free pair of neutral yttrium and xenon atoms, lowest electronic state found, relative to the separated-atom limit by scalar-relativistic r2SCAN (remark: not checked against measurements) => V(r = 0.35 Å) 8241.7 eV, V(r = 0.4 Å) 5651.3 eV, V(r = 0.45 Å) 4045.8 eV, V(r = 0.5 Å) 3008.6 eV, V(r = 0.6 Å) 1749.7 eV, V(r = 0.7 Å) 1034.2 eV
amorphous HfO₂ with 6.7 OH/nm², reaction O-H* + HfI4 → O-HfI3* + HI at a full inhibitor layer of trimethoxy(propyl)silane (bound by Si(nPr)(OMe)3 + H* → SiC5H13O2* + CH4O; 2.5 per nm²), surface cell area 1.19 nm², p = 10 Pa by transition-state theory on r2SCAN+rVV10 (remark: not checked against measurements; an unconfirmed saddle; one patch of a glass that a learned potential made; the separated products may be too high; with estimated vibrations) => log10(r_net / s⁻¹) per site at 150 °C, competing reactions neglected -3.7, log10(r_net / s⁻¹) per site at 250 °C, competing reactions neglected -3.4, log10(r_net / s⁻¹) per site at 350 °C, competing reactions neglected -3.1
HfO₂ (polar orthorhombic Pca2₁) doped with Ba on 3.12% of the cation sublattice and charge-balanced by vacancies on 1.56% of O sites, (111) film, -1% epitaxial strain, one Hf₃₁BaO₆₃ SQS supercell by HSE06 on r2SCAN+rVV10 geometries (remark: not checked against measurements) => theoretical Eg (counting any defect levels) 5.56 eV
the reaction Ta(NH3)Cp(CO)2* → TaCp(CO)2* + NH3* on N-terminated ε-TaN(10-11) by rev-vdW-DF2 (remark: this method puts whole depositions too far uphill; a bond is so stretched that an adsorbate may be little more than its pieces; a pose with a barely broken bond is lower) => ΔE_rxn (species adsorbed separately) -0.92 eV